We ran LAK ΔSCF on r2SCAN geometries on an O atom (neighbours In at 2.03 Å (which has 5 O), In at 2.04 Å (5 O), In at 2.36 Å (6 O); 3.99 Å from the defect) at an O vacancy (charge 0; the missing O was bonded to 1 In, 1 Ga and 2 Zn; nearest metals In at 1.6 Å, Zn at 1.8 Å, Ga at 2.3 Å, Zn at 2.8 Å and Ga at 3.4 Å) in InGaZnO4 (amorphous, quench rate = 270 K/ps) (remark: not checked against measurements; a learned potential made the glass) and found that its core-level O 1s binding-energy shift (relative to its element's mean in the defect-free film) is -1.04 eV.
When the reaction O-H* + SiH2(NEt2)2 → O-SiH(NEt2)2* + H2 (first ligand exchange) on amorphous SiO2 surface with 4.1 OH groups per square nanometer (1.45 nm² cell) is calculated with HSE06-D3(BJ)//r2SCAN+rVV10 (remark: one patch of a glass that a learned potential made), the lowest unoccupied level of the slab (after the step, with any gaseous product gone, relative to vacuum) is -1.28 eV.